First-principles data

| crystal | symmetry | functional | remark | result |
|---|---|---|---|---|
| magnesium iridium germanide Mg2Ir3Ge | P-3m1, No. 164 | linear response in PBEsol | - | dimensionless e-ph coupling constant 0.11 |
| potassium tungsten oxide KWO3 | Pm-3m, No. 221 | DFT-PBEsol | - | smallest principal value of the phonon-limited resistivity tensor at 300 K with spin-orbit coupling (SOC) 6.49 micro-ohm cm; resistivity anisotropy ρ_max/ρ_min with SOC 1; resistivity of a square wire of width 8 nm at 300 K, including spin-orbit coupling 16.4 micro-ohm cm |
| Ca3CTe | Pm-3m, No. 221 | DFT-r2SCAN | - | calculated band gap 0.00 eV |
| Ir-Pb compound Ir3Pb7 | Im-3m, No. 229 | DFT-r2SCAN | - | net magnetic moment μ 0.00 μ_B/atom |
| Lu2CBi | P6_3/mmc, No. 194 | r2SCAN+rVV10 | - | degree of current spin polarization (negative when minority-spin dominated) 0.0 %; RMS Fermi velocity vF,rms 8.18 10⁵ m/s; smallest unscreened plasma frequency for any polarisation direction 1.24 eV; product of bulk resistivity and electron mean free path 23.5 10⁻¹⁶ Ω m²; ρ × λ (best axis) 16.4 10⁻¹⁶ Ω m²; ρλ along the worst axis 175.2 10⁻¹⁶ Ω m² |
| tantalum copper hydride Ta2CuH3 | P4/nmm, No. 129 | DFT-r2SCAN | - | net magnetic moment μ 0.00 μ_B/atom |
| barium copper telluride BaCu3Te3 | P6_3/m, No. 176 | DFT-r2SCAN | - | degree of current spin polarization (negative when minority-spin dominated) 0.0 %; smallest unscreened plasma frequency for any polarisation direction 1.83 eV; free-carrier plasma frequency along the direction where it is highest 2.64 eV; product of bulk resistivity and electron mean free path 35.5 10⁻¹⁶ Ω m²; ρ × λ (best axis) 22.9 10⁻¹⁶ Ω m²; ρλ along the worst axis 48.9 10⁻¹⁶ Ω m² |
| dysprosium rhodium boride DyRh3B2 | P6/mmm, No. 191 | linear response in r2SCAN | - | dimensionless e-ph coupling constant 0.77 |
| Ba3ZnS4 | Cmc21 | DFT-r2SCAN | - | volume 27.4 Å3/atom |
| zirconium germanide ZrGe | Cmcm, No. 63 | DFT-r2SCAN | - | density 6.85 g/cm^3; E_hull (compound itself excluded from the hull) 45 meV/atom; energy of cohesion 5.61 eV atom⁻¹; electronic density of states at the Fermi level N(EF) 0.35 per eV per atom |
| Rh-In-Pb compound Rh3InPb2 | P-6m2, No. 187 | r2SCAN+rVV10 | - | degree of current spin polarization (negative when minority-spin dominated) 0.0 %; RMS Fermi velocity vF,rms 5.58 10⁵ m/s; smallest unscreened plasma frequency for any polarisation direction 2.43 eV; product of bulk resistivity and electron mean free path 15.9 10⁻¹⁶ Ω m²; ρ × λ (best axis) 6.7 10⁻¹⁶ Ω m²; ρλ along the worst axis 49.3 10⁻¹⁶ Ω m² |
| KBi(CO3)2 | C2/c, No. 15 | DFT-r2SCAN | without LO-TO splitting | highest optical phonon frequency at Γ 1470 cm^-1 |